Computed values

| Formula | Symmetry | Case | Theory | Remark | Result |
|---|---|---|---|---|---|
| 4H-silicon carbide | P63mc, no. 186 | complex of As at the Si position and a Si-site vacancy (As(Si)–V(Si)), hk configuration on the Si sublattice, M = 1 μB (q = -2) and 0 μB (q = -3), metastable geometry in the -2 charge state | HISS | such barriers missed their lab check, and real ones can be far lower | classical electron capture barrier at charge -2 from the configuration coordinate diagram 0.01 eV; Marcus barrier for electron capture in charge state -2 0.01 eV |
| amorphous indium-zinc oxide (2:1 In:Zn) | - | O atom (bonded to 4 Zn; 3.41 Å from the defect) at an O vacancy (charge 0; the missing O was bonded to 1 In and 3 Zn; nearest metals Zn at 1.9 Å, In at 2.2 Å, Zn at 2.3 Å, Zn at 2.3 Å and In at 3.3 Å) | HSE06 on r²SCAN geometries | such values missed their lab check; a learned potential made the glass; includes a lasting rearrangement of the glass | NQCC C_Q for ¹⁷O -2.25 MHz |